DFT results

Formula  Space group  System  Method  Result
ScNi2Ga  P63/mmc  -  PBE  density 6.57 g/cm³; energy above competing phases 4 meV/atom; cohesive energy 4.64 eV/atom; states at Fermi level 0.77 per eV per atom
MnFeO3  P-1  start: HSE06  G₀W₀@HSE06  band gap by G0W0 from HSE06 2.45 eV; least direct gap within one spin by G0W0 from HSE06 2.58 eV; splitting of the conduction edge between the spins by G0W0 from HSE06 1.90 eV; splitting of the valence edge between the spins by G0W0 from HSE06 0.98 eV
Mg2SiS4  I-42m  -  DD-RSH-CAM  calculated excess of the least direct gap over the band gap by DD-RSH-CAM 0.29 eV
Ce2Ni2Sn  Immm  -  PBE  magnetic moment 0.29 μB/atom